r²SCAN run on tungsten dinitride (Fd-3m, No. 227) (remark: without LO-TO splitting) finished: highest-frequency Γ mode without LO–TO splitting = 1252 1/cm